DFT results

| Crystal | System | Method | Remark | Result |
|---|---|---|---|---|
| ($\bar{1}$11)-oriented monoclinic ZrO$_{2}$ after surface hydroxylation (4.5 × 10¹⁴ OH/cm² in bridging sites) | surface Zr atom (bonded to 6 O, and to S of the adsorbate; 1.6 Å below the adsorbate-free surface's top heavy atom) beside intact adsorbed EtSH, areal coverage of 0.75 per square nanometer | HSE06 ΔSCF on r2SCAN+rVV10 geometries | its lab check passed, but had no case like this; at best metastable, as a reacted form is lower; less sure for a transition metal in a compound | Zr 3d5/2 binding energy shift relative to the substrate peak -0.27 eV |
| Si(100)-2×1 surface saturated with H–Si–Si–NH$_{2}$ dimers, all oriented the same way within a row | Zr atom (bonded to 4 Cl, and to 2 N of the surface) of intact adsorbed ZrCl4, areal coverage of 0.85 per square nanometer | r2SCAN ΔSCF on r2SCAN+rVV10 geometries | not checked against measurements; less sure, as electrons probably drifted into a level that the hole pulls down; less sure for a transition metal in a compound | Zr 3d5/2 binding energy shift relative to Zr bonded to 4 Cl in gas-phase ZrCl$_{4}$ -3.07 eV; final-state term of ΔBE(Zr 3d5/2) vs. gas-phase ZrCl$_{4}$ (reference Zr bonded to 4 Cl) -1.59 eV |
| pristine α-Al$_{2}$O$_{3}$(0001) | Zr atom (bonded to 4 N, and to 3 O of the surface) of intact adsorbed Zr(NMe2)4, areal coverage of 0.73 per square nanometer | r2SCAN ΔSCF on r2SCAN+rVV10 geometries | not checked against measurements; less sure for a transition metal in a compound | core-level Zr 3d5/2 binding-energy shift (relative to Zr bonded to 4 N in gaseous Zr(NMe2)4) 1.76 eV; initial-state part of the Zr 3d5/2 shift (relative to Zr bonded to 4 N in gaseous Zr(NMe2)4) 2.73 eV; final-state (screening) part of the Zr 3d5/2 shift (relative to Zr bonded to 4 N in gaseous Zr(NMe2)4) -0.97 eV |
| α-cristobalite SiO$_{2}$(101) with 4.9 Q³ silanols/nm² | Zr atom (in C8H26N4Zr; bonded to 4 N, and to 2 O of the surface) of reacted Zr(NMe2)4 (turned into C8H26N4Zr (with H2 from the slab, on O)), areal coverage of 0.61 per square nanometer | HSE06 ΔSCF on r2SCAN+rVV10 geometries | not checked against measurements; other products may be lower; less sure for a transition metal in a compound | core-level Zr 3d5/2 binding-energy shift (relative to Zr bonded to 4 N in gaseous Zr(NMe2)4) 1.76 eV |